Relaxed structures from a DFT study of the Ga vacancy at the perfect basal screw dislocation in GaN (P63mc)

They can include metastable forms and reference structures, such as a clean host or a free molecule. Learned potentials proposed many of the starting structures, and made any amorphous part.

The defect in the dipole's cell (Ga287N288, charge -3), relaxed in r2SCAN:
575
Lattice="16.6421 -15.5336 1.5917 16.5744 15.5336 -1.592 0 0 12.7345" pbc="T T T"
N 23.276 7.449 -0.684
Ga 10.377 8.085 -0.628
N 12.187 7.451 -0.478
Ga 21.41 8.086 -0.514
N 21.444 10.048 -0.494
Ga 12.223 10.66 -0.488
N 21.422 4.882 -0.408
Ga 12.235 5.51 -0.42
N 17.931 7.406 -0.415
N 15.902 10.258 -0.401
Ga 17.705 10.635 -0.397
N 15.905 4.853 -0.313
Ga 17.721 5.575 -0.333
N 17.773 12.652 -0.319
Ga 15.896 13.169 -0.301
N 12.203 2.246 -0.188
Ga 21.388 2.939 -0.246
N 17.722 2.261 -0.135
Ga 15.892 2.939 -0.147
N 15.927 -0.331 0.139
Ga 17.752 0.332 0.113
N 21.44 -0.323 0.203
Ga 12.245 0.318 0.183
N 3.865 2.277 0.209
Ga 29.743 2.9 0.193
N 17.767 -2.913 0.326
Ga 15.929 -2.27 0.301
Ga 23.244 0.355 0.274
N 25.994 2.251 0.348
N 12.25 -2.924 0.392
Ga 21.458 -2.27 0.42
N 10.433 -0.329 0.382
Ga 10.417 -2.269 0.536
N 23.291 -2.893 0.63
Ga 7.619 2.907 0.565
N 7.611 4.855 0.612
Ga 26.043 5.49 0.629
N 10.409 -5.502 0.656
Ga 23.306 -4.848 0.656
N 27.001 -5.492 0.94
Ga 6.696 -4.851 0.94
N 9.416 7.448 0.949
Ga 24.198 8.086 0.886
N 6.7 -2.891 0.966
Ga 24.208 2.909 1.032
N 24.217 4.856 0.982
Ga 9.452 5.498 0.964
Ga 27.023 -2.273 1.062
N 20.542 7.475 1.119
Ga 13.19 8.077 1.106
Ga 18.629 8.09 1.143
N 13.123 10.04 1.111
Ga 20.498 10.673 1.115
N 28.845 -2.912 1.203
Ga 4.855 -2.276 1.176
N 27.028 -0.322 1.217
N 9.397 2.247 1.242
N 13.134 4.837 1.19
Ga 20.474 5.538 1.183
N 18.68 10.054 1.194
Ga 14.995 10.628 1.159
Ga 6.649 0.351 1.317
N 18.663 4.856 1.278
Ga 14.988 5.559 1.252
N 14.886 7.398 1.341
N 14.957 12.641 1.306
Ga 18.662 13.26 1.274
N 4.845 -0.317 1.389
Ga 28.845 0.311 1.413
N 20.466 2.269 1.387
Ga 13.141 2.919 1.392
Ga 18.637 2.933 1.432
N 32.537 -0.347 1.457
Ga 1.141 0.3 1.479
N 14.969 2.257 1.462
N 15 -13.274 1.725
N 18.682 -0.325 1.73
Ga 15.002 0.326 1.712
Ga 20.502 0.343 1.744
Ga 18.68 -12.624 1.754
N 13.177 -0.331 1.792
N 28.806 2.264 1.775
Ga 4.8 2.924 1.84
N 18.698 -10.667 1.912
Ga 15.014 -10.042 1.921
N 15.01 -2.918 1.909
Ga 18.689 -2.267 1.909
Ga 26.98 2.905 1.942
N 13.18 -10.68 1.986
Ga 20.535 -10.026 1.998
N 15.009 -8.088 1.994
Ga 18.693 -7.445 2.009
N 18.694 -5.495 2.001
Ga 15.009 -4.864 1.995
N 20.526 -2.906 2.013
Ga 13.173 -2.273 1.957
N 24.287 -0.311 2.02
Ga 9.452 0.325 1.963
N 6.595 2.244 2.026
N 20.53 -8.076 2.095
Ga 13.168 -7.454 2.062
N 13.173 -5.505 2.078
Ga 20.536 -4.856 2.073
N 9.469 -8.09 2.237
N 9.471 -2.908 2.17
Ga 24.245 -2.255 2.231
N 26.994 4.851 2.18
Ga 6.667 5.491 2.193
Ga 24.236 -7.447 2.3
N 24.232 -5.49 2.27
Ga 9.473 -4.858 2.26
N 7.641 -5.49 2.51
Ga 26.081 -4.857 2.518
Ga 7.645 -2.255 2.547
N 23.291 7.448 2.508
N 26.061 -2.902 2.611
N 10.387 4.853 2.597
Ga 23.261 5.496 2.585
Ga 10.363 8.088 2.557
Ga 12.238 5.525 2.748
N 12.166 7.461 2.714
Ga 15.886 8.083 2.73
Ga 21.44 8.099 2.675
N 21.451 10.056 2.696
Ga 12.217 10.658 2.687
N 3.939 -2.897 2.772
Ga 29.782 -2.282 2.825
N 7.694 -0.31 2.756
Ga 26.048 0.316 2.818
N 23.191 2.245 2.755
Ga 10.39 2.918 2.83
N 21.428 4.88 2.775
Ga 17.733 5.52 2.847
N 17.749 7.461 2.782
N 15.905 10.049 2.79
Ga 17.733 10.672 2.775
Ga 21.392 2.937 2.935
N 15.913 4.844 2.876
N 17.739 12.639 2.863
Ga 15.891 13.257 2.881
N 29.774 -0.317 2.991
Ga 3.904 0.336 3.031
N 12.207 2.257 3.001
Ga 15.894 2.924 3.036
N 2.085 -0.309 3.052
Ga 31.611 0.295 3.057
N 17.725 2.261 3.05
N 17.757 -13.269 3.321
Ga 15.925 -12.636 3.33
N 15.927 -0.327 3.324
Ga 17.754 0.33 3.297
N 21.439 -0.321 3.387
Ga 12.246 0.324 3.367
N 3.865 2.277 3.392
Ga 29.743 2.9 3.376
N 15.938 -10.677 3.499
Ga 17.773 -10.035 3.509
N 17.767 -2.91 3.51
Ga 15.929 -2.268 3.485
Ga 23.244 0.355 3.457
N 25.995 2.25 3.533
N 21.464 -10.657 3.592
Ga 12.251 -10.042 3.602
N 17.769 -8.083 3.593
Ga 15.93 -7.45 3.585
N 15.933 -5.5 3.589
Ga 17.771 -4.857 3.583
N 12.251 -2.923 3.576
Ga 21.457 -2.269 3.604
N 10.435 -0.325 3.565
N 12.243 -8.089 3.661
Ga 21.463 -7.444 3.702
N 21.463 -5.491 3.682
Ga 12.246 -4.867 3.675
Ga 10.418 -2.266 3.719
Ga 7.619 2.907 3.747
Ga 10.4 -7.453 3.814
N 10.409 -5.501 3.839
Ga 23.306 -4.848 3.84
N 23.291 -2.892 3.813
N 7.613 4.855 3.795
Ga 26.047 5.49 3.813
N 23.294 -8.089 3.872
N 26.997 -5.49 4.125
Ga 6.704 -4.845 4.125
Ga 9.453 5.5 4.146
N 9.411 7.448 4.138
Ga 24.209 8.089 4.073
N 6.704 -2.888 4.152
Ga 27.019 -2.273 4.246
Ga 24.21 2.907 4.216
N 24.221 4.855 4.167
N 20.512 7.469 4.28
Ga 13.152 8.077 4.286
N 13.135 10.038 4.291
Ga 20.503 10.68 4.296
N 28.84 -2.916 4.39
Ga 4.859 -2.273 4.359
N 27.03 -0.323 4.402
N 9.398 2.25 4.426
N 13.151 4.865 4.378
Ga 14.995 5.529 4.435
Ga 20.493 5.522 4.367
N 14.988 7.466 4.398
Ga 18.656 8.099 4.35
N 18.672 10.055 4.37
Ga 14.983 10.666 4.365
Ga 6.651 0.352 4.5
N 18.666 4.874 4.458
N 14.972 12.63 4.466
Ga 18.657 13.262 4.458
N 4.847 -0.315 4.574
N 32.539 -0.312 4.645
Ga 28.846 0.31 4.595
N 14.97 2.265 4.648
N 20.465 2.275 4.571
Ga 13.144 2.928 4.577
Ga 18.638 2.933 4.615
Ga 1.149 0.321 4.663
N 15 -13.272 4.907
Ga 18.68 -12.623 4.933
N 18.682 -0.321 4.916
Ga 15.002 0.329 4.897
Ga 20.502 0.346 4.929
N 13.178 -0.327 4.976
N 28.807 2.262 4.96
Ga 4.799 2.924 5.023
N 18.698 -10.667 5.095
Ga 15.015 -10.041 5.103
N 15.01 -2.916 5.093
Ga 13.173 -2.27 5.141
Ga 18.688 -2.265 5.093
Ga 9.454 0.327 5.147
Ga 26.981 2.904 5.126
N 13.18 -10.68 5.17
Ga 20.535 -10.026 5.182
N 15.009 -8.088 5.177
Ga 13.169 -7.453 5.245
Ga 18.692 -7.444 5.192
N 18.694 -5.494 5.184
Ga 15.01 -4.862 5.179
N 20.525 -2.905 5.196
N 24.287 -0.31 5.204
N 6.595 2.244 5.209
N 20.529 -8.076 5.278
N 13.174 -5.505 5.261
Ga 20.535 -4.855 5.257
N 9.476 -8.091 5.423
Ga 9.477 -4.855 5.445
N 9.473 -2.905 5.354
Ga 24.243 -2.255 5.415
N 26.996 4.849 5.364
Ga 6.667 5.491 5.376
Ga 24.232 -7.447 5.486
N 24.231 -5.49 5.454
N 7.646 -5.489 5.695
Ga 26.079 -4.856 5.702
Ga 7.647 -2.253 5.732
N 23.278 7.448 5.683
Ga 10.373 8.084 5.736
N 26.059 -2.902 5.796
N 10.392 4.856 5.78
Ga 23.266 5.495 5.769
N 7.695 -0.308 5.94
N 23.191 2.244 5.939
Ga 12.236 5.516 5.948
N 12.204 7.46 5.886
Ga 21.429 8.097 5.854
N 21.446 10.053 5.873
Ga 12.217 10.659 5.877
N 3.93 -2.894 5.952
Ga 29.779 -2.282 6.003
Ga 26.049 0.317 6.001
Ga 10.389 2.918 6.015
N 21.431 4.88 5.96
Ga 17.736 5.522 6.042
N 17.752 7.468 5.959
Ga 15.9 8.099 5.967
N 15.905 10.057 5.964
Ga 17.74 10.678 5.97
N 17.74 12.639 6.045
Ga 21.393 2.935 6.123
N 15.904 4.869 6.057
Ga 15.894 13.257 6.068
N 2.083 -0.312 6.231
N 29.78 -0.323 6.173
Ga 3.905 0.336 6.214
Ga 31.608 0.313 6.247
N 12.21 2.265 6.183
N 17.722 2.272 6.233
Ga 15.89 2.933 6.224
N 17.759 -13.258 6.506
Ga 15.924 -12.631 6.511
N 15.928 -0.324 6.507
Ga 17.753 0.336 6.481
N 21.44 -0.32 6.571
Ga 12.248 0.328 6.552
Ga 23.245 0.355 6.642
N 3.864 2.276 6.575
Ga 29.74 2.905 6.561
N 15.938 -10.675 6.682
Ga 17.774 -10.034 6.692
N 17.766 -2.91 6.693
Ga 15.929 -2.267 6.669
N 10.437 -0.322 6.749
N 25.995 2.249 6.716
N 21.463 -10.657 6.775
Ga 12.252 -10.04 6.785
N 12.246 -8.088 6.845
N 17.769 -8.082 6.777
Ga 15.931 -7.449 6.768
N 15.933 -5.5 6.772
Ga 17.771 -4.857 6.767
N 12.251 -2.922 6.76
Ga 21.456 -2.268 6.787
Ga 21.46 -7.444 6.885
N 21.461 -5.491 6.865
Ga 12.248 -4.867 6.858
Ga 10.42 -2.264 6.903
Ga 7.619 2.907 6.931
Ga 10.405 -7.452 6.998
N 10.412 -5.5 7.023
Ga 23.304 -4.847 7.023
N 23.289 -2.891 6.997
N 7.614 4.855 6.977
Ga 26.048 5.489 6.996
N 23.289 -8.089 7.055
N 27.005 -5.494 7.306
Ga 6.703 -4.846 7.307
N 6.7 -2.888 7.333
N 24.222 4.854 7.35
Ga 9.454 5.498 7.333
N 9.413 7.448 7.308
Ga 24.206 8.088 7.252
Ga 27.02 -2.272 7.428
Ga 24.209 2.907 7.402
Ga 4.856 -2.271 7.543
N 14.985 7.469 7.534
N 20.511 7.468 7.455
Ga 13.148 8.081 7.501
N 13.134 10.04 7.476
Ga 20.503 10.68 7.483
N 28.846 -2.917 7.569
N 27.032 -0.323 7.584
N 9.397 2.25 7.608
N 13.151 4.867 7.569
N 18.667 4.874 7.636
Ga 20.494 5.522 7.556
Ga 18.655 8.099 7.554
N 18.671 10.055 7.552
Ga 14.981 10.667 7.566
N 14.971 12.631 7.638
Ga 18.657 13.262 7.648
Ga 6.651 0.353 7.683
Ga 14.995 5.533 7.65
N 4.846 -0.315 7.756
N 32.537 -0.315 7.823
Ga 1.149 0.321 7.847
Ga 28.847 0.31 7.779
N 14.968 2.265 7.829
N 20.463 2.275 7.755
Ga 13.143 2.93 7.768
Ga 18.636 2.934 7.805
N 14.999 -13.264 8.091
Ga 18.681 -12.618 8.118
N 18.683 -0.323 8.097
Ga 15.002 0.33 8.082
Ga 20.502 0.345 8.113
N 28.807 2.262 8.143
N 13.179 -0.328 8.158
Ga 4.799 2.925 8.207
N 18.698 -10.664 8.279
Ga 15.015 -10.039 8.287
N 15.01 -2.917 8.276
Ga 13.174 -2.271 8.325
Ga 18.689 -2.266 8.277
Ga 9.454 0.327 8.332
Ga 26.98 2.905 8.31
N 13.18 -10.677 8.354
Ga 20.536 -10.024 8.365
N 15.01 -8.087 8.361
Ga 13.17 -7.453 8.43
Ga 18.692 -7.444 8.376
N 13.174 -5.505 8.445
N 18.694 -5.494 8.367
Ga 15.01 -4.863 8.363
Ga 20.535 -4.856 8.441
N 20.525 -2.905 8.38
N 24.288 -0.31 8.387
N 6.595 2.244 8.392
N 20.529 -8.075 8.463
N 9.472 -2.905 8.535
N 26.995 4.85 8.548
N 9.473 -8.091 8.602
N 24.232 -5.49 8.635
Ga 9.476 -4.855 8.627
Ga 24.243 -2.255 8.598
Ga 6.669 5.491 8.559
Ga 24.232 -7.447 8.664
N 7.644 -5.489 8.875
Ga 26.079 -4.856 8.885
Ga 7.646 -2.253 8.914
N 23.286 7.447 8.858
Ga 10.358 8.087 8.916
N 26.059 -2.902 8.975
N 10.391 4.854 8.963
Ga 23.262 5.495 8.953
Ga 21.438 8.096 9.034
N 3.929 -2.895 9.133
N 7.695 -0.308 9.123
N 23.19 2.244 9.122
N 21.43 4.879 9.143
Ga 12.24 5.525 9.147
N 12.162 7.462 9.055
N 17.747 7.462 9.134
N 15.903 10.051 9.139
N 21.45 10.054 9.051
Ga 12.213 10.661 9.068
Ga 29.778 -2.282 9.189
Ga 26.048 0.318 9.185
Ga 10.39 2.918 9.2
N 15.913 4.85 9.237
Ga 17.733 5.521 9.234
Ga 15.883 8.086 9.202
Ga 17.731 10.672 9.166
N 17.738 12.639 9.228
Ga 21.39 2.937 9.309
Ga 15.89 13.257 9.254
N 2.084 -0.312 9.411
N 29.78 -0.321 9.356
Ga 3.905 0.336 9.398
Ga 31.608 0.314 9.433
N 12.206 2.256 9.363
N 17.721 2.259 9.413
Ga 15.891 2.931 9.411
N 17.758 -13.259 9.688
Ga 15.925 -12.626 9.697
N 15.927 -0.329 9.689
Ga 12.247 0.323 9.735
Ga 17.753 0.33 9.664
Ga 29.74 2.906 9.744
N 21.44 -0.322 9.753
Ga 23.245 0.355 9.825
N 3.864 2.277 9.758
N 15.938 -10.672 9.866
Ga 17.774 -10.032 9.876
N 12.25 -2.924 9.942
N 17.767 -2.911 9.876
Ga 15.929 -2.269 9.852
N 10.436 -0.326 9.933
N 25.994 2.251 9.899
N 21.464 -10.657 9.958
Ga 12.251 -10.039 9.97
N 12.243 -8.087 10.028
N 17.77 -8.081 9.961
Ga 15.931 -7.45 9.953
N 15.933 -5.501 9.956
N 21.463 -5.491 10.048
Ga 12.246 -4.868 10.042
Ga 17.771 -4.858 9.951
Ga 21.458 -2.27 9.971
Ga 21.464 -7.444 10.069
Ga 10.418 -2.267 10.087
Ga 7.619 2.907 10.115
N 23.295 -8.089 10.238
Ga 10.399 -7.453 10.182
N 10.409 -5.501 10.206
Ga 23.307 -4.848 10.207
N 23.291 -2.892 10.18
N 7.612 4.855 10.161
Ga 26.045 5.49 10.181
Ga 24.198 8.085 10.438
N 26.997 -5.49 10.487
Ga 6.703 -4.846 10.49
N 6.702 -2.888 10.515
N 24.219 4.856 10.534
Ga 9.453 5.498 10.515
N 9.417 7.448 10.5
Ga 27.017 -2.272 10.611
Ga 24.207 2.908 10.585
N 14.874 7.405 10.587
N 20.536 7.471 10.616
N 28.838 -2.914 10.747
Ga 4.858 -2.273 10.727
Ga 20.474 5.535 10.738
Ga 13.168 8.081 10.68
N 13.12 10.044 10.655
N 18.679 10.053 10.728
Ga 20.497 10.673 10.665
N 27.03 -0.321 10.767
N 9.396 2.246 10.792
N 13.141 4.842 10.753
N 18.664 4.85 10.809
Ga 14.994 5.58 10.833
Ga 18.631 8.089 10.758
Ga 14.993 10.629 10.774
N 14.952 12.648 10.798
Ga 18.661 13.259 10.834
N 4.847 -0.315 10.939
Ga 6.651 0.352 10.867
N 20.465 2.269 10.938
Ga 13.143 2.923 10.949
N 32.54 -0.31 11.001
Ga 1.15 0.322 11.03
Ga 28.846 0.312 10.964
N 14.969 2.256 11.013
Ga 18.635 2.931 10.985
N 14.998 -13.262 11.273
Ga 18.681 -12.617 11.302
N 13.179 -0.333 11.341
N 18.683 -0.325 11.281
Ga 15.002 0.327 11.265
Ga 20.503 0.343 11.296
N 28.806 2.265 11.325
Ga 4.799 2.925 11.391
N 13.179 -10.677 11.537
N 18.699 -10.663 11.462
Ga 15.015 -10.04 11.472
Ga 20.537 -10.024 11.549
N 15.009 -8.087 11.545
Ga 15.009 -4.864 11.546
N 15.01 -2.92 11.46
Ga 13.173 -2.274 11.508
Ga 18.689 -2.267 11.46
Ga 9.453 0.325 11.515
Ga 26.98 2.906 11.493
N 20.531 -8.075 11.646
Ga 13.168 -7.454 11.614
Ga 18.693 -7.445 11.56
N 13.173 -5.506 11.628
N 18.694 -5.495 11.551
Ga 20.536 -4.857 11.624
N 20.526 -2.907 11.563
N 24.287 -0.31 11.57
N 6.595 2.244 11.576
N 9.47 -2.908 11.719
N 26.994 4.851 11.731
Ga 6.668 5.49 11.744
N 9.469 -8.091 11.787
N 24.232 -5.491 11.82
Ga 9.473 -4.858 11.811
Ga 24.245 -2.255 11.783
Ga 24.236 -7.447 11.853
N 7.641 -5.491 12.06
Ga 26.081 -4.857 12.071
Ga 7.644 -2.255 12.099
N 10.382 4.851 12.147
Ga 23.255 5.498 12.136
N 26.061 -2.901 12.162
N 3.936 -2.897 12.314
N 7.694 -0.31 12.307
N 23.189 2.245 12.305
Ga 29.778 -2.28 12.369
Ga 26.048 0.317 12.369
Ga 10.39 2.915 12.382
N 29.773 -0.316 12.54
N 2.086 -0.307 12.591
Ga 3.904 0.336 12.581
Ga 31.612 0.29 12.624
N 17.759 -13.257 12.871
Ga 15.923 -12.633 12.884
N 15.937 -10.676 13.05
N 21.464 -10.657 13.142
Ga 17.774 -10.035 13.061
N 17.77 -8.083 13.145
Ga 15.931 -7.451 13.137
N 15.933 -5.502 13.14
Ga 17.771 -4.859 13.135
Ga 12.25 -10.04 13.154
N 12.242 -8.088 13.213
N 21.463 -5.492 13.232
Ga 12.245 -4.869 13.226
Ga 21.464 -7.444 13.253
N 23.294 -8.089 13.423
Ga 10.398 -7.453 13.365
